{"formula": "AuAsO₄", "sg": "No. 15", "xc": "GGA-PBEsol", "remark": "doubtful: it relaxed to a cell whose proportions differ from the given one's by over 8%", "G_Hill [GPa]": 12.83, "E_Hill [GPa]": 32.99, "Poisson's ratio νH in the Hill approximation": 0.286, "longitudinal acoustic velocity (polycrystalline average) [km s⁻¹]": 2.691, "S-wave velocity of the polycrystalline material [km s⁻¹]": 1.474}
{"formula": "zinc telluride", "sg": "No. 181", "case": "+2.25% strain along [0001], no Poisson relaxation", "xc": "r²SCAN", "lowest optical phonon frequency at Γ (imaginary shown as negative) [cm⁻¹]": 51.99}
{"formula": "Ba2HgO2Br2", "sg": "C2/m", "case": "+1.2% uniaxial strain along [001]", "xc": "r2SCAN+D4", "remark": "without LO-TO splitting", "ω_max(Γ) [cm⁻¹]": 586}
{"formula": "ordered Li₃Sb₀.₅As₀.₅", "sg": "No. 123", "case": "SL with (m, n) = (1, 1)", "xc": "GGA-PBEsol", "mass per unit volume [g/cm^3]": 3.176, "mean nearest-neighbor separation [Å]": 2.702, "unit cell dimension a [Å]": 4.448, "unit-cell edge length c [Å]": 6.298, "average distance from Sb to its 8 nearest neighbors [Å]": 2.774, "average distance from As to its 8 nearest neighbors [Å]": 2.678}
{"formula": "Pd₆GeSi₂", "sg": "No. 189", "xc": "rVV10", "formation energy [eV per atom]": -0.5}
{"formula": "BaPb₃O₄", "sg": "No. 107", "xc": "r²SCAN", "remark": "doubtful: it relaxed to a cell whose proportions differ from the given one's by over 8%", "computed electronic band gap [eV]": 2.3}
{"formula": "NiAu2Si", "sg": "I4/mmm", "xc": "r2SCAN+rVV10", "formation energy [eV per atom]": 0.2}
{"formula": "LuSc3In4", "sg": "I4/mmm", "xc": "r²SCAN", "mean atomic volume [Å3/atom]": 23}